4H-Ge (space group P63/mmc, hexagonal), Mo_Ge center (site 2 of 2), 1 of 32 replaced by LDA (remark: doubtful: it includes the strain energy of another functional's geometry) -> substitution energy 3.31 eV
RbHgSbSe3 (space group P21/c, monoclinic), Al_Hg center, 1 of 4 replaced by HSE06 (remark: doubtful: the k-mesh, or the interpolation on it, may be too coarse) -> substitution energy -0.93 eV
Lu3TlC (space group Pm-3m), Si substituting for C, 1 in 8 by TM (remark: doubtful: it includes the strain energy of another functional's geometry) -> substitution energy 2.73 eV
HfZrAl4 (space group F-43m), Sc substituting for Zr, 1 in 4 by HSE06 -> substitution energy 0.30 eV
BeZn4S5 (space group I-4m2, tetragonal), In_Zn center (site 2 of 2), 1 of 20 replaced by HSE06 (remark: doubtful: it includes the strain energy of another functional's geometry) -> substitution energy 2.39 eV
MgScSe2 (space group R3m, rhombohedral), Cl_Se center (site 1 of 2), 1 of 14 replaced by BEEF-vdW (remark: doubtful: it includes the strain energy of another functional's geometry) -> substitution energy 0.37 eV
Ta2Nb2Ru (space group I4/mmm, tetragonal), Hf_Ta center, 1 of 10 replaced by r2SCAN+SOC (remark: doubtful: it includes the strain energy of another functional's geometry) -> substitution energy -0.19 eV
Pd8SnAs2 (space group P-1), Cd substituting for Pd (13-fold site), 1 in 24 by PET-OMAD-S (machine-learned potential) -> substitution energy 0.02 eV
BaH2SiP4O14 (space group P-1), Ge substituting for P (site 2 of 2), 1 in 8 by optB88-vdW (remark: doubtful: it includes the strain energy of another functional's geometry) -> substitution energy 4.97 eV
L12 Ni3Ge, Si_Ge center, 1 of 8 replaced by LDA (remark: doubtful: it includes the strain energy of another functional's geometry) -> substitution energy -0.80 eV
VIr2Al8 (space group Immm, orthorhombic), Ge_Al center (next to 7 Al, 3 Ir and 1 V), 1 of 32 replaced by SevenNet-l3i5 (machine-learned potential) -> substitution energy 0.79 eV
BaYMnS4 (space group P21/m, monoclinic), K_Ba center, 1 of 4 replaced by r²SCAN -> substitution energy 2.81 eV
scheelite-type LuVO4 (space group I41/a, tetragonal), Sr_Lu center, 1 of 4 replaced by WC (remark: doubtful: it includes the strain energy of another functional's geometry) -> substitution energy 3.67 eV
chalcopyrite CdGeAs2, Ca_Cd center, 1 of 10 replaced by HSE06 (remark: doubtful: it includes the strain energy of another functional's geometry) -> substitution energy -1.04 eV
CaGa4O7 (space group C2/c, monoclinic), Se_O center (site 1 of 4), 1 of 14 replaced by r²SCAN -> substitution energy 4.01 eV
Y3ScO6 (space group R-3, rhombohedral), In_Sc center (site 1 of 2), 1 of 4 replaced by vdW-DF (remark: doubtful: it includes the strain energy of another functional's geometry) -> substitution energy 5.78 eV